First-principles data

Crystal & Symmetry & Functional & Result \\
\hline
SrCoZn2Ga & P4/mmm & r²SCAN & partial DOS of Sr 4d states at E$_F$ per eV and Sr atom 0.37; partial DOS of Co 3d states at E$_F$ per eV and Co atom 0.76; partial DOS of Zn 3d states at E$_F$ per eV and Zn atom 0.004; partial DOS of Ga 4s states at E$_F$ per eV and Ga atom 0.008; partial DOS of Ga 4p states at E$_F$ per eV and Ga atom 0.22 \\
Hf$_6$CrGa$_2$ & P$\bar{6}$2m & r²SCAN & partial DOS of Hf 5d states at E$_F$ per eV and Hf atom 0.71; partial DOS of Cr 3d states at E$_F$ per eV and Cr atom 0.35; partial DOS of Ga 4s states at E$_F$ per eV and Ga atom 0.014; partial DOS of Ga 4p states at E$_F$ per eV and Ga atom 0.24 \\
Zr$_5$Pd$_4$Zn & P4/mmm & r²SCAN & partial DOS of Zr 4d states at E$_F$ per eV and Zr atom 1.17; partial DOS of Pd 4d states at E$_F$ per eV and Pd atom 0.32; partial DOS of Zn 3d states at E$_F$ per eV and Zn atom 0.010 \\
Nb$_2$Ni$_3$Ir$_3$ & Pmmm & r²SCAN & partial DOS of Nb 4d states at E$_F$ per eV and Nb atom 0.19; partial DOS of Ni 3d states at E$_F$ per eV and Ni atom 0.45; partial DOS of Ir 5d states at E$_F$ per eV and Ir atom 0.46 \\